First-principles data

Formula  Space group  System  Method  Result
AuF₂  Cmce  uniaxial [001] strain of +2%, laterally clamped  HSE06+D3(BJ)  calculated band gap 0.00 eV
CaAl2B2O7  R32  -  r²SCAN  a-axis length 4.802 Å; lattice parameter c 23.60 Å; ρ 2.407 g/cm3; nearest-neighbor distance averaged over all atoms 1.533 Å; shortest center-to-vertex distance in the Ca coordination polyhedron 2.390 Å; maximum first-shell Ca–neighbour separation r_max 2.390 Å
Mg2Cd2HgTe5  Imm2  +1.6% biaxial strain in the (100) plane  PBEsol  energy relative to the unstrained structure 3.318 meV per atom; average in-plane normal stress (+ tensile, − compressive) 0.980 GPa
AlPbO₃  P-31m  uniaxial [11-20] strain of -1%  HSE06  calculated band gap 1.48 eV